Computed values

formula & symmetry & theory & remark & highest phonon wavenumber at q = 0 (without LO–TO splitting) [cm-1] \\
\hline
Ag2ZnSiO4 & Pc, #7 & DFT (r2SCAN) & without LO-TO splitting & 929 \\